Simulation summary

amorphous indium gallium zinc oxide with an atomic ratio of In:Ga:Zn = 1:3:6, O atom (neighbours Ga at 1.87 Å (which has 4 O), Ga at 1.91 Å (4 O), Ga at 1.91 Å (4 O)), no defects, quench #3, broadening = 1 eV, energy calibrated to expt. ZnO peak; LAK with a full core hole on r2SCAN geometries (remark: not checked against measurements; a learned potential made the glass); O K-edge absorption intensity at the top of peak 1 of 3 (as a cross section): 1.34 Mb; peak absorption cross section at the oxygen K edge (2nd peak out of 3): 1.01 Mb; O K-edge XANES peak cross-section (peak 3 of 3): 0.45 Mb
Si, As interstitial (As_i), charge 0, spin 1/2, about Cs symmetry, nucleus: Si with 1 As at 2.27 Å and 3 Si at 2.28 to 2.37 Å, 2.27 Å from the atom with the most spin; HSE06 (remark: the isotropic part lacks core polarization); ²⁹Si principal hyperfine coupling constant (smallest in magnitude): 12.6 MHz; intermediate-magnitude principal value of the ²⁹Si hyperfine tensor: 16.1 MHz; ²⁹Si principal hyperfine coupling constant of largest magnitude: -17.1 MHz
Ni2Al3 (P-3m1), substitutional Ni on the Al sublattice paired with a single Al vacancy; PBEsol + transition-state theory with r2SCAN vibrations (remark: the same calculation in r2SCAN missed its lab check on diffusion in compounds; its lowest form is Ni vacancy plus 2 × Ni on Al's site; a lower path may exist); log10 of the basal-plane defect diffusion coefficient in cm²/s at 300 °C: -15.9
t-ZrO2, Ce-for-Zr substitution (CeZr); HSE06 (remark: less sure for a partly filled d or f shell; the host's gap may be too narrow; not checked against measurements); transition level ε(0/-1) measured from the VBM: 3.69 eV; transition level ε(0/-1) measured down from the CBM: 2.04 eV
bulk SiGe (F-43m) in which 1.56% of the germanium sites are occupied by indium (impurity density 3.7×10²⁰ cm⁻³), neutral dopants arranged periodically in an ordered alloy, fixed undoped r2SCAN cell, without spin-orbit interaction; TASK on r2SCAN geometries (remark: not checked against measurements); E_V − E_F (undoped host with the same number of holes in jellium): 0.213 eV
Al2Ti (Cmmm), interstitial Al, Al-Al dumbbell on Al's site, oriented about ⟨001⟩, with the a axis shorter than b; RPBE + dilute-defect thermodynamics with r2SCAN vibrations (remark: not checked against measurements); base-10 logarithm of the equilibrium number of defects per lattice site at 400 °C in the stoichiometric compound: -25.7; log10 of the equilibrium defect site fraction (per lattice site) at 400 °C, 0.2 at.% Al excess: -24.0; log10 of the equilibrium defect site fraction (per lattice site) at 400 °C, 0.2 at.% Ti excess: -27.4
gas-phase reaction MoOCl4 + C6H5OH → MoO(OC6H5)Cl3 + HCl, second reactant: a molecular model of a phenolic hydroxyl; surface modeled: an oxidised carbon mask, or a resist; transition-state theory with Eckart tunneling on PW6B95-D3(BJ)//ωB97X-D3(BJ) (remark: not checked against measurements); common logarithm of the high-pressure limiting rate coefficient in cm³ molecule⁻¹ s⁻¹ at 100 °C: -17.3; common logarithm of the high-pressure limiting rate coefficient in cm³ molecule⁻¹ s⁻¹ at 200 °C: -17.0; common logarithm of the high-pressure limiting rate coefficient in cm³ molecule⁻¹ s⁻¹ at 300 °C: -16.7; common logarithm of the high-pressure limiting rate coefficient in cm³ molecule⁻¹ s⁻¹ at 400 °C: -16.5
the reaction CH2CCHC* → CHCCHC* + H* on Ru(10-15); harmonic transition-state theory on RPBE//rev-vdW-DF2; base-10 logarithm of the forward reaction rate constant in s⁻¹ at 200 °C: 4.3; base-10 logarithm of the forward reaction rate constant in s⁻¹ at 300 °C: 5.8; base-10 logarithm of the forward reaction rate constant in s⁻¹ at 400 °C: 7.0; 300 °C reverse rate constant per site at unit coverages, log10(k/s⁻¹): 5.6
Mo at the Σ11 (113)[1-10] symmetric tilt grain boundary in fcc Cu, occupying Cu lattice sites, 4.72 solutes per nm²; r2SCAN + Landauer transport (remark: this method missed its lab check on pure metals' clean boundaries; what a magnetic solute adds depends strongly on the functional; the functionals differ on the solute's moment; may not be converged); solute-induced increase in specific grain boundary resistance: 1.01 fΩ m²; resistance-area product: 1.08 fΩ m²; electron reflection coefficient R (mean): 55.1 %; Landauer conductance divided by cross-sectional area: 0.5102 ×10¹⁵ S/m²
amorphous indium gallium zinc oxide with an atomic ratio of In:Ga:Zn = 2:1:1, O atom (bonded to 3 In and 1 Ga at 1.96 to 2.35 Å), quenched, defect-free, sample ID 1; LAK on r2SCAN geometries (remark: such values missed their lab check; a learned potential made the glass); C_Q(¹⁷O): 3.49 MHz
gas-phase ion-pair formation e⁻ + IrCp(CO)(NMe3) → IrCp(CO)⁻ + NMe3⁺ + e⁻; ωB97M-V//ωB97X-D3(BJ) (remark: not checked against measurements); minimum energy thermochemically required for the reaction at 0 K: 7.93 eV
ligand-exchange equilibrium [Si(C6H5O2)(OH)3] + C6H6O2 ⇌ [Si(C6H5O2)2(OH)2] + H2O in water, ligand, in any protonation state: catecholate; ωB97M-V/SMD//B3LYP-D4 with no outer waters (remark: not checked against measurements, and ωB97M-V/SMD's mean absolute error on binding constants is 8.1 log units); log K_eq at 25 °C: -1.9; Δ_rG⦵(25 °C): 11.1 kJ mol⁻¹
ZrCl4 on the Ti-ended clean TiN(111) slab, adsorbed as the whole molecule, 1.08 per square nanometre; rev-vdW-DF2 (remark: the same calculation in r2SCAN+rVV10 missed its lab check; partly dissociated, with a bond stretched by over 18%; at best metastable, as a reacted form is lower in r2SCAN+rVV10); adsorption energy, negative when adsorption is favourable: -5.12 eV
Ca and Si co-doped wurtzite GaN (4.17% and 4.17% of cation sites, respectively), fully relaxed, single Ga44Ca2Si2N48 SQS, single domain; HSE06 (remark: not checked against measurements); stiffness tensor element c11: 347 GPa; stiffness tensor element c12: 130 GPa; stiffness tensor element c13: 101 GPa; stiffness tensor element c33: 375 GPa; stiffness tensor element c44: 95 GPa
CH2CCHCCH(a) → CHCCHCCH(a) + H(a) on the Mo(110) facet; harmonic transition-state theory on r2SCAN+rVV10//rev-vdW-DF2 (remark: the same calculation in rev-vdW-DF2 missed its lab check on barriers); base-10 logarithm of the forward reaction rate constant in s⁻¹ at 200 °C: 11.9; base-10 logarithm of the forward reaction rate constant in s⁻¹ at 300 °C: 12.2; base-10 logarithm of the forward reaction rate constant in s⁻¹ at 400 °C: 12.4; 300 °C reverse rate constant per site at unit coverages, log10(k/s⁻¹): 4.6; log₁₀ of the surface reaction probability per collision from the gas phase at 300 °C: 0.0
W (Im-3m), Ta substitutional (TaW); RPBE + defect scattering theory (remark: spin-orbit coupling would change it); residual resistivity per atomic percent in the dilute limit: 0.415 μΩ cm per at.%
(010)-oriented monoclinic HfO2 between two (001)-oriented TiN electrodes with O added at an areal density of 7.5 nm⁻², N atom (bonded to 5 Ti at 1.98 to 2.42 Å; 0.3 Å into the electrode from the electrode's outer plane) in a stack; PBEsol ΔSCF on r2SCAN geometries (remark: atoms' shifts narrowly missed their lab check; one small model of the interface); E_B(N 1s) relative to E_F, calibrated to one measured peak: 396.40 eV; N 1s BE shift vs. the electrode-interior average: -0.89 eV; initial-state component of the nitrogen 1s chemical shift from the mean peak position inside the electrode: -0.88 eV; N 1s ΔBE (screening contribution, vs. electrode-interior average): -0.01 eV
PSG with a 1:8 P:Si atomic ratio (modeled as Si32P4O74), reaction Si-O + H2 → Si-H + H-O of one molecule with one Si-O bond, averaged over 3 representative bonds; r2SCAN+rVV10 (remark: this method missed its lab check on reaction energies; the glass is a bond-switching model); reaction energy ΔE referenced to the isolated molecule and the bare glass, negative if favorable: 1.32 eV
bare RuAl(110), C atom (bonded to 2 H, N and C; C-N 1.46 Å, C-C 1.52 Å) of intact adsorbed SiH3(NEt2), coverage 1.00 per nm²; r2SCAN+rVV10 (remark: at best metastable, as a reacted form is lower); shortest C–H bond length: 1.09 Å; largest bonded C–H distance: 1.11 Å; height along the surface normal, measured from the adsorbate-free slab's topmost heavy atom: 3.5 Å
ZrAl3(101) slab (I4/mmm), outer planes as cut: Al/Al/Zr/Al at depths of 0.0/0.5/1.0/1.5 Å, axes: 4.0 × 4.0 × 17.3 Å; RPBE//rev-vdW-DF2 (remark: not checked against measurements); WF: 4.00 eV; vs expt.: ZrAl3 (phase not stated): work function 3.31 eV (1400 K, approximate)
clean (001) surface of C54-TiSi2, Mo(C6H6)2 adsorbed, simulation cell cross-section 1.57 nm²; transition-state theory on r2SCAN+rVV10 (remark: not checked against measurements; a lower, reacted state exists; a structure isn't fully relaxed; the slab has a lower form); Arrhenius activation energy E_a,des for desorption of the intact molecule, T = 250 °C: 0.83 eV; log10 of the pre-exponential for desorption of the adsorbed molecule without reaction, in s⁻¹, at 250 °C: 16.1; log10 k_des (k_des in s⁻¹) for desorption of the intact molecule at 150 °C: 6.1; log10 k_des (k_des in s⁻¹) for desorption of the intact molecule at 250 °C: 8.1; log10 k_des (k_des in s⁻¹) for desorption of the intact molecule at 350 °C: 9.3; log10 k_des (k_des in s⁻¹) for desorption of the intact molecule at 450 °C: 10.2
amorphous Al2O3 with 7.2 OH groups/nm², C atom (in CH3O3S; bonded to 3 H and S) of reacted MeSO3H (split into CH3O3S (on Al) and H (on O)), 0.90 nm⁻² coverage; r2SCAN+rVV10 (remark: one small patch, and a learned potential made the glass; the surface is metastable, as it has a lower form; other products may be lower); carbon–hydrogen bond length: 1.09 Å; carbon–sulfur bond length: 1.76 Å; height along the surface normal, measured from the adsorbate-free slab's topmost heavy atom: 2.4 Å
Si0.75Ge0.25(001) 2×1, H-covered, strained to Si, −1.0%, reaction Si2H6(g) + H* → SiH3* + SiH4(g) (exchange with a surface group; the molecule's Si atom gives one of its own H atoms to the leaving group, and takes the surface's) at a surface Si atom, periodic surface cell, 2.36 nm²; transition-state theory on rev-vdW-DF2//r2SCAN+rVV10 (remark: not checked against measurements; one random arrangement of the alloy); log10 of the reaction rate per free site in s⁻¹ from the gas at 1 Torr and 400 °C: -8.7; log10 of the reaction rate per free site in s⁻¹ from the gas at 1 Torr and 600 °C: -6.1; log10 of the reaction rate per free site in s⁻¹ from the gas at 1 Torr and 800 °C: -4.4; log10 of the reaction rate per free site in s⁻¹ from the gas at 1 Torr and 1000 °C: -3.2; lg(k/s⁻¹), adsorbed state → TS, at 400 °C: -0.4; lg(k/s⁻¹), adsorbed state → TS, at 600 °C: 2.6
amorphous indium gallium zinc oxide with an atomic ratio of In:Ga:Zn = 1:2:1, In atom (bonded to 5 O at 2.07 to 2.24 Å), quenched, defect-free, sample ID 2; r2SCAN (remark: such values missed their lab check, which had only other elements; a learned potential made the glass); indium-115 quadrupolar coupling C_Q: 286 MHz; electric field gradient asymmetry parameter: 0.41